When 1T-PtSe2 [P-3m1, #164] (+0.75% shear strain between [1-100] and [0001]) is calculated with rev-vdW-DF2 (remark: without LO-TO splitting), the ω_max(Γ) is 220 cm-1.